Simulation summary

At the r²SCAN+SOC level, Al1 Co2 Si2 (No. 164) shows a density of states within about 0.2 eV of the Fermi level of 0.286 states/eV per atom.
According to optB88-vdW, TiTaSi (P4/nmm) has a density of states within about 0.2 eV of the Fermi level of 0.618 states/eV per atom.
According to HSE, Nb3Ru (Pm-3n) has a density of states within about 0.2 eV of the Fermi level of 0.560 states/eV per atom.
At the HSE12s level, Al1 La3 (No. 221) shows a density of states within about 0.2 eV of the Fermi level of 1.072 states/eV per atom and a mean Fermi velocity of 4.141 10⁵ m/s.
According to MS-PBEl, ordered Mg1.5Zn0.5Ag (No. 65) has a density of states within about 0.2 eV of the Fermi level of 0.271 states/eV per atom.
At the r²SCAN level, Au2 In1 (No. 139) (in the Au2Al lattice) shows a density of states within about 0.2 eV of the Fermi level of 0.223 states/eV per atom and a mean Fermi velocity of 13.10 10⁵ m/s.
According to GGA-PBEsol, L12-ordered Au3Cu (-1% equibiaxial strain in (110)) (remark: doubtful: the k-mesh, or the interpolation on it, may be too coarse) has a density of states within about 0.2 eV of the Fermi level of 0.301 states/eV per atom and a mean Fermi velocity of 8.418 10⁵ m/s.
At the rVV10 level, Y4AsP2Se (P2/m) (+1.5% biaxial strain in the (001) plane) shows a density of states within about 0.2 eV of the Fermi level of 0.233 states/eV per atom, an energy relative to the unstrained cell of 4.899 meV/atom and a mean in-plane stress, positive in tension of 2.164 GPa.
At the LDA level, SrIn3 (R-3m) shows a density of states within about 0.2 eV of the Fermi level of 0.386 states/eV per atom and a mean Fermi velocity of 7.304 10⁵ m/s.
According to GGA-PBEsol, Cu1 Mo1 (No. 51) has a density of states within about 0.2 eV of the Fermi level of 0.724 states/eV per atom, a mean Fermi velocity of 3.889 10⁵ m/s, a Drude plasma energy (mean over directions) of 5.594 eV and a resistivity times mean free path, ρλ (mean over directions) of 7.973 10⁻¹⁶ Ω m².
According to GGA-PBEsol, ordered Ta0.5Nb0.5Ru2Pt (No. 139) has a density of states within about 0.2 eV of the Fermi level of 0.791 states/eV per atom.
At the r²SCAN+rVV10 level, Al3 As1 Ga1 N3 (No. 156) (in the GaAl3N3Sb lattice) shows a density of states within about 0.2 eV of the Fermi level of 0.136 states/eV per atom.
At the GGA-PBEsol level, GaAlAs2 (R-3m) shows a density of states within about 0.2 eV of the Fermi level of 0.493 states/eV per atom, a mean Fermi velocity of 7.441 10⁵ m/s, a Drude plasma energy (mean over directions) of 7.000 eV, a Drude plasma energy (in the basal plane) of 6.755 eV, a Drude plasma energy (along c) of 7.465 eV and a resistivity times mean free path, ρλ (mean over directions) of 9.087 10⁻¹⁶ Ω m².
At the LDA level, CaNiC2 (Amm2) shows a density of states within about 0.2 eV of the Fermi level of 0.181 states/eV per atom, a mean Fermi velocity of 2.150 10⁵ m/s, a shear modulus (Hill average) of 85.35 GPa, a Young's modulus (Hill average) of 211.2 GPa, a Poisson's ratio (Hill average) of 0.237 and a longitudinal speed of sound in a polycrystal of 7.577 km/s.
At the GGA-PBEsol level, Ag1 Al4 Cu1 Ir2 (No. 99) shows a density of states within about 0.2 eV of the Fermi level of 0.263 states/eV per atom, a shear modulus (Hill average) of 64.30 GPa, a Young's modulus (Hill average) of 170.4 GPa, an elastic constant C11 of 274.2 GPa, an elastic constant C12 of 119.2 GPa and an elastic constant C13 of 135.3 GPa.
At the WC level, GdPd2In (Fm-3m) (+1% biaxial strain in the (001) plane) shows a density of states within about 0.2 eV of the Fermi level of 0.569 states/eV per atom, a mean Fermi velocity of 6.133 10⁵ m/s, a spin polarisation near the Fermi level of -1.63 % and a largest spin moment on one atom of 6.987 μB.